DFT results

## Ge(110), each top Ge atom capped by one H, after adsorption of 1.5 HCl nm⁻², reaction HCl(g) → HCl(surface, split or whole), A = 1.36 nm² per surface cell
(RPA+rSE)@PBEsol//r2SCAN+rVV10 results
remark: r2SCAN+rVV10 missed its lab check on metals; a rebuilt layer, which a real surface needn't reach
mean reaction energy (from zero up to this coverage): -0.34 eV